According to rev-vdW-DF2, the band of the antisymmetric deformation of CH3 bonded to N (8 modes per cell) at the reacting site after the step Si-H* + HfCp(NMe2)3 → Si-Hf(C5H5)(NMe2)2* + HNMe2 on dimerized Si(100) slab (2×1 reconstruction, one terminal H per dimer atom) (1.2 nm² cell) (remark: not checked against measurements; the product may have lower forms) has an I_IR per cell (E ⊥ surface) of 5.0 km/mol.

According to r²SCAN+rVV10, the band of the Si-O stretch of OH bonded to Si (mixed with the bend of OH bonded to Si; motion of the slab's own bonds; 2 modes per cell) at the reacting site before the step Mo(CO)6 → Mo(CO)5* + CO on (101) surface of α-cristobalite SiO2 with 4.9 Q³ silanols/nm² (1.6 nm² cell) (remark: not checked against measurements) has an I_IR per cell (E ⊥ surface) of 290 km/mol.